formula & symmetry & case & method & energy relative to the unstrained cell [meV/atom] & mean in-plane stress, positive in tension [GPa] \\
\hline
AlCu$_{3}$Ni$_{2}$ & Pm & +2.4% biaxial strain in the (001) plane & PET-OMat-S (machine-learned potential) & 11.43 & 6.078 \\